| compound | space group | case | method | remark | result |
|---|---|---|---|---|---|
| Ba2CoWO6 | Fm-3m, #225 | gap: own, wavelength: 193, period: 100, width: 30, height: 150 | r2SCAN with the gap of VASP's r2SCAN, with independent particles | - | film refractive index at 193 nm 1.70; extinction coefficient k of the film at 193 nm 0.43 |
| Hg2SiO4 | Pnma, #62 | - | HSE06 hybrid DFT | without LO-TO splitting | highest phonon wavenumber at q = 0 (without LO–TO splitting) 954 1/cm |
| BaIr2Ga2 | Fddd, #70 | - | r2SCAN meta-GGA | - | volume 21.6 Å³ per atom |
| CuNiV4O12 | C2 | - | r2SCAN+U | - | bulk modulus K 72 GPa |
| NaPb7 | Fm-3m, #225 | - | r2SCAN meta-GGA | - | net spin moment 0.00 μB/atom |
| ThCr2Si2-type KNi2Se2 | I4/mmm, #139 | - | Meep, on r2SCAN | - | WGP ER (λ = 248 nm) 25.6 dB; pass-axis transmittance of the wire grid at 248 nm 47 % |
| wurtzite beryllium selenide | - | - | PBEsol, with HSE06's band energies | - | ρ_acoustic/ρ_total for holes, to the nearest 5% 15 %; hole transport lifetime τ_tr 110 fs; μ_h along c (tetragonal, trigonal or hexagonal) 160 cm² V⁻¹ s⁻¹; μ_h (best axis, full matrix elements) 390 cm² V⁻¹ s⁻¹; absolute value of the Seebeck coefficient S at p = 10¹⁸ cm⁻³ (p-type, same model) 370 μV/K; hole density-of-states effective mass (HSE06 bands) 0.56 m0 |
| SrNb8O14 | Pbam, #55 | temperature: 600, bands: hse06, carriers: electrons, doping: 19 | perturbation theory (r2SCAN) | - | optical dielectric constant (AMSET input) 11.0 |
| ScRu3Al2 | P-3m1 | - | r2SCAN meta-GGA | - | mass per unit volume 7.81 g/cm³; formation energy ΔE_cp relative to the most competing phases 8 meV per atom; cohesive energy (E_coh) 5.67 eV per atom; DOS at E_F 0.77 per eV per atom |
| CdIn3AsTe4 | P1 | - | r2SCAN+rVV10 | - | bulk modulus K 33 GPa |
| NbRh7 | Fm-3m, #225 | - | r2SCAN meta-GGA | - | net spin moment 0.00 μB/atom |
| CaGd2Te4 | C2/m, #12 | - | r2SCAN+rVV10 | - | mass per unit volume 5.86 g/cm³; formation energy ΔE_cp relative to the most competing phases 10 meV per atom; cohesive energy (E_coh) 4.69 eV per atom |